Q: What does DD-r2SCAN give for a pair made of a lanthanum atom occupying a hafnium lattice site and an yttrium atom occupying a hafnium lattice site in hafnon (HfSiO4) (in its lowest form at each charge) (remark: not checked against measurements)?
A: The relaxation volume in charge state 0 is 27.7 Å^3.

Q: What does r²SCAN give for a pair made of a gallium atom occupying an aluminum lattice site and a silicon atom occupying an aluminum lattice site in θ-Al2O3 [#12] (in its lowest form at each charge) (remark: not checked against measurements)?
A: The charge-state +1 relaxation volume, Fermi level pinned to the valence band edge is 0.5 Å^3, the trace of the relaxation volume tensor for q = +1, EF at the CBM is 7.7 Å^3, the dE_f/dε_∥ ((001) biaxial strain, tension positive, charge state +1, EF = E_VBM) is -20 meV/% and the dE_f/dε (uniaxial stress ∥ [100], tensile ε > 0, q = +1, EF = E_VBM) is -13 meV/%.

Q: What does r²SCAN give for a pair made of a gallium atom occupying a silicon lattice site and a gallium atom occupying a silicon lattice site in 4H-SiC (in its lowest form at each charge) (remark: the pair may not be bound; not checked against measurements)?
A: The charge-state -2 relaxation volume, Fermi level pinned to the valence band edge is 9.1 Å^3, the trace of the relaxation volume tensor for q = -2, EF at the CBM is 8.4 Å^3, the dE_f/dε_∥ ((001) biaxial strain, tension positive, charge state -2, EF = E_VBM) is -169 meV/%, the minimum ∂E_form/∂ε over orientations, uniaxial tension along [100] with lateral relaxation, charge state -2, Fermi level at Ev is -69 meV/% and the max. dE_f/dε over orientations (uniaxial stress ∥ [100], tensile ε > 0, q = -2, EF = E_VBM) is -63 meV/%.

Task: estimate the HSE result for interstitial Sb in MgO [Fm-3m] (in the lowest form on its migration path) (remark: not checked against measurements).
Answer: charge-state -1 relaxation volume, Fermi level pinned to the valence band edge 53.0 Å^3 and trace of the relaxation volume tensor for q = -1, EF at the CBM 42.6 Å^3